Calculated properties

Task: estimate the a collision-limit estimate on ωB97M(2)//PBE0-D3(BJ) result for the gas-phase reaction HfCl3(NEt2) → HfCl2(NEt2) + Cl (remark: not checked against measurements).
Answer: log10 of an upper bound on the high-pressure rate constant in s⁻¹ (200 °C) -39.5, log10 of an upper bound on the high-pressure rate constant in s⁻¹ (300 °C) -29.6 and log10 of an upper bound on the high-pressure rate constant in s⁻¹ (400 °C) -22.6

Task: estimate the CCSD(T) with measured sublimation enthalpies result for the overall reaction RuF5(g) + (5/2) SiH(CH3)3(g) → Ru(s) + (5/2) SiF(CH3)3(g) + (5/2) HF(g).
Answer: reaction enthalpy at 298 K -9.77 eV

Q: What does r2SCAN give for Mn substituting for Cu at the coincidence interface of Al-terminated θ-CuAl2(001) with O-terminated α-quartz SiO2(0001) (substituting on the most compressed Cu site, one solute atom per 1.08 nm², matched at 3:5 surface cells, rotated by 15°, SiO2 strained by 3.5% and -0.4%) (remark: not checked against measurements; an idealized interface, with no sites tried inside the SiO2; the partner has distorted)?
A: The segregation energy from a substitutional site in bulk CuAl2 (negative if bound) is 0.52 eV.

Q: What does transition-state theory on rev-vdW-DF2//r²SCAN+rVV10 give for the reaction [C2H3O2]* + Hf(NMe2)4 → NMe2* + [C2H3O2]Hf(NMe2)3 (Hf(NMe2)4 = tetrakis(dimethylamido)hafnium) at a full inhibitor layer of acetic acid (bound by AcOH + OH* → C2H3O2* + H2O; 0.7 per nm²) on methyl-functionalized amorphous SiO$_2$ (model of SiOCH) with 2.8 Si-CH$_3$/nm² and 1.4 OH/nm² (lateral cell area 1.45 nm², under 10 Pa of gas) (remark: not checked against measurements; a higher saddle may lie on the way; an unconfirmed saddle; one patch of a glass that a learned potential made; the slab may have a lower form; with estimated vibrations)?
A: The log10 of the rate constant of the reaction from the adsorbed state in s⁻¹ (250 °C) is -1.8.